DFT results

Pd4InSb (Pnma), (210) surface by r2SCAN → WF 4.7 eV